First-principles data

- the third transition state in the aqueous cleavage of the Si-Si bond of SiH2F-SiH3 (a cluster model of silicon) by HF2⁻, 3 further explicit waters, etchant at 1 mol/L, associative path; at this point: Si-F forms and H transfer: B3LYP-D4/C-PCM d(Si–Si) for the bond to the leaving group 4.006 Å, imaginary-mode frequency ν_i (magnitude) 102 1/cm, Si···F distance for the bond being formed 2.445 Å, ∠(incoming group···central atom–leaving group) 95 degrees
- H2Se on an a-SiO2 surface with an OH density of 4.1 nm⁻², non-dissociative adsorption, θ = 0.69 nm⁻²: HSE06-D3//r2SCAN+rVV10 (remark: the same calculation in r2SCAN+rVV10 missed its lab check; one small patch, and a learned potential made the glass; the surface is metastable, as it has a lower form) adsorption energy, defined as E(adsorbate/surface) − E(surface) − E(free adsorbate) -0.57 eV
- monoclinic HfO2 in P21/c, Mg on Hf's site next to a vacancy of O, charge +1, spin 1/2, on the O site with 3 Hf at a mean 2.08 Å, about C1 symmetry, nucleus: Hf with 7 O at 2.08 to 2.29 Å, 3.88 Å from the atom with the most spin: DFT-HSE06 (remark: this charge is never the stable one; the isotropic part lacks core polarization) isotropic hyperfine coupling constant of ¹⁷⁷Hf -2.16 MHz, b(¹⁷⁷Hf) in A∥ = a + 2b -0.06 MHz
- the first intermediate in the aqueous cleavage of the Si-N bond of Si(NH2)3-NHSi(OH)3 (a cluster model of silicon nitride) by water, 3 further explicit waters, in pure water, associative path; at this point: adduct: ωB97M-V/SMD//B3LYP-D4 Wiberg bond order between the central Si and the leaving N 0.73, partial charge on the central Si from IAO population analysis 1.73 e, IAO charge q(N) of the leaving atom -1.21 e, Si–O Wiberg index for the newly created bond 0.57
- Si2ON2 in Cmc21, interstitial Ta: DD-RSH-CAM (remark: a lower state may be missing; spin-orbit coupling matters here, and is left out; less sure for a partly filled d or f shell; the host's gap may be too wide; this method missed its lab check) transition level ε(2+/3+) measured from the VBM 2.85 eV, transition level ε(2+/3+) measured down from the CBM 5.26 eV, transition level ε(+/2+) measured from the VBM 4.67 eV, transition level ε(+/2+) measured down from the CBM 3.44 eV, transition level ε(0/+) measured from the VBM 5.09 eV, transition level ε(0/+) measured down from the CBM 3.02 eV
- gas-phase reaction GaBr3(OH2) → GaBr3 + H2O: r2SCAN-D4//PBE0-D3(BJ) (remark: this method missed its lab check) enthalpy of bond dissociation at 298 K 73.2 kJ mol⁻¹
- polar orthorhombic ZrO2 whose cation sites are 6.25% La and 6.25% Gd, with 3.12% of the O sites vacant to compensate, unstressed, one Zr28La2Gd2O62 special quasi-random structure, single-domain, long axis labelled 1, positive 3 along the polarization relative to the fluorite parent phase: DFT-HSE06 (remark: not checked against measurements; the polar phase is strongly distorted; functionals disagree widely) e33 -0.09 C/m²
- dissociation of HfF2(OH)2 into HfF(OH)2 and F in the gas phase: ωB97M-V//ωB97X-D3(BJ) (remark: not checked against measurements) BDE at 0 K 6.95 eV